Computed values

With HSE06+BSE, we obtain for fcc argon in Fm-3m (at a pressure of 1.5 GPa) a binding energy of the lowest direct exciton of 1.901 eV, an energy of the lowest bright exciton of 8.622 eV and a refractive index at 589 nm with excitons of 1.490. When Ar (solid, Fm-3m) at ambient pressure is measured, the exciton binding energy is 2.08 eV (20 K, n = 1 exciton, including central cell correction, vacuum ultraviolet reflectance) and the refractive index is 1.29 (20 K).
With G0W0+BSE, we obtain for Cl (chlorine) in C2/m a binding energy of the lowest direct exciton of 2.262 eV and an energy of the lowest bright exciton of 3.910 eV.
Calculations on CH3N3O2Se in P-1 with HSE06+BSE yield a binding energy of the lowest direct exciton of 3.100 eV and an energy of the lowest bright exciton of 3.167 eV.
With HSE06+BSE, we obtain for wolframite-type GaTaO4 in P2/c (+2% biaxial strain in the (010) plane, other dimensions held) a binding energy of the lowest direct exciton of 0.524 eV and a refractive index at 589 nm with excitons of 2.281.
With HSE06+BSE, we obtain for Sr3In3Ge2NbO14 in P321 a binding energy of the lowest direct exciton of 0.691 eV, an energy of the lowest bright exciton of 3.804 eV and a refractive index at 589 nm with excitons of 2.009.
Calculations on HKP in P1 with G0W0+BSE yield a binding energy of the lowest direct exciton of 0.867 eV, an energy of the lowest bright exciton of 2.906 eV and a refractive index at 589 nm with excitons of 2.019.
Calculations on C4H4O2 in P21 with G0W0+BSE yield a binding energy of the lowest direct exciton of 2.870 eV, an energy of the lowest bright exciton of 5.388 eV and a refractive index at 589 nm with excitons of 1.597.
Calculations on C4H12F4O2Te2Pb2 in P-1 (at 4.5 GPa) with HSE06+BSE yield a binding energy of the lowest direct exciton of 0.646 eV, an energy of the lowest bright exciton of 3.542 eV and a refractive index at 589 nm with excitons of 2.131.